- monoclinic Cd₇Se₈Zn (Cm), neutral vacancy on the Se sublattice (VSe) (site 2 of 8), 32-atom cell, from the pure elements: DFT (PBEsol) formation energy 2.65 eV
- Ca3TaO6 (R-3), neutral Ta vacancy (site 2 of 2), 40-atom cell, from the pure elements: hybrid DFT (HSE06) (remark: doubtful: it includes the strain energy of another functional's geometry) formation energy 9.61 eV
- trigonal TeZn (P3̄m1), neutral Zn interstitial (Znᵢ), 36-atom cell, Zn-rich: MACE-MPA-0+D3(BJ) (machine-learned potential) formation energy 0.73 eV
- cubic CaSe₈Y₆ (Fm3̄m), neutral vacancy on the Ca sublattice (VCa), 60-atom cell, from the pure elements: hybrid DFT (HSE06) (remark: doubtful: it includes the strain energy of another functional's geometry) formation energy 1.93 eV
- Ga4As3Sb (I-42m), neutral Sb vacancy, 40-atom cell, from the pure elements: MACE-MPA-0 (machine-learned potential) formation energy 2.23 eV
- tetragonal AuV (P4/nmm), neutral vacancy on the Au sublattice (v_Au), 32-atom cell, V-rich: r2SCAN+rVV10 formation energy 1.51 eV
- InAlB2P4 (Pmm2), neutral P vacancy (site 1 of 3), 32-atom cell, from the pure elements: DFT (r2SCAN) formation energy 2.58 eV
- trigonal Ag₂Au₃In₄ (P3m1), neutral Ag on the Au site (AgAu) (next to 1 Ag and 7 In), 36-atom cell, from the pure elements: hybrid DFT (HSE06) (remark: doubtful: it includes the strain energy of another functional's geometry) formation energy 0.73 eV
- monoclinic SeSnTeZn (Cm), neutral vacancy on the Zn sublattice (VZn), 36-atom cell, from the pure elements: r2SCAN+rVV10 formation energy 1.33 eV
- AcPtI, neutral Ac vacancy in a sheet, 24-atom cell, from the pure elements: MACE-MPA-0 (machine-learned potential) formation energy 3.54 eV
- monoclinic O₈Pd₃Zn₂ (C2/m), neutral Pd interstitial (Pdᵢ), 26-atom cell, from the pure elements: mBEEF (remark: doubtful: it includes the strain energy of another functional's geometry) formation energy 2.87 eV
- orthorhombic BGa₃P₄ (Amm2), neutral P interstitial (Pᵢ), 32-atom cell, from the pure elements: DFT (r2SCAN) formation energy 1.20 eV
- orthorhombic HfTiW₁₄ (Cmmm), neutral vacancy on the W sublattice (VW) (site 2 of 6), 32-atom cell, from the pure elements: DFT (r2SCAN) formation energy 4.41 eV
- monoclinic AlAsGa₃N₃ (Cm), neutral interstitial F atom (Fᵢ), 32-atom cell, from the pure elements: DFT (PBEsol) formation energy -2.28 eV
- orthorhombic Ir₂Si₃Ti₃ (Cmcm), neutral Ti on the Si site (TiSi) (next to 2 Ir and 7 Ti), 48-atom cell, from the pure elements: hybrid DFT (HSE06) (remark: doubtful: it includes the strain energy of another functional's geometry) formation energy 2.09 eV
- tetragonal HfTiZn₂ (P4/mmm), neutral Ti on the Hf site (TiHf), 32-atom cell, from the pure elements: DFT (r2SCAN) formation energy 0.08 eV